Simulation summary

[LDA] TiPd₂Te₄Se₂ (P3m1, No. 156), sheet, 2L: calculated electronic band gap = 0.00 eV
[PET-OMat-S (machine-learned potential)] GaPb₂Sn₂ (P2/c, No. 13): bulk modulus = 42 GPa